Computed values

* D022-TiGa₃ (100) surface, t_film = 5.6 Å: GGA-PBEsol density of states N(E) averaged over approximately EF ± 0.2 eV 0.829 states/eV per atom